Simulation summary

crystal; symmetry; system; theory; result
Y4IrTe2S; #10; 193Ir Mössbauer effect; r2SCAN+rVV10; "quadrupole splitting (Ir) -4.50 mm/s; field gradient Vzz (Ir) -28.8 ×10²¹ V/m²; field gradient's asymmetry (Ir) 0.29"
NaLiIrCl6; #163; 193Ir Mössbauer effect; r²SCAN; "quadrupole splitting (Ir) 4.33 mm/s; field gradient Vzz (Ir) 28.0 ×10²¹ V/m²; field gradient's asymmetry (Ir) 0.00"
Sc2CuAu; #123; 197Au Mössbauer effect; r²SCAN; "quadrupole splitting (Au) 0.91 mm/s; field gradient Vzz (Au) 8.56 ×10²¹ V/m²; field gradient's asymmetry (Au) 0.00"
PdAgAu2Sn6; P21/c; 197Au Mössbauer spectrum; r²SCAN; "quadrupole splitting (Au) 1.23 mm/s; field gradient Vzz (Au) 11.6 ×10²¹ V/m²; field gradient's asymmetry (Au) 0.16"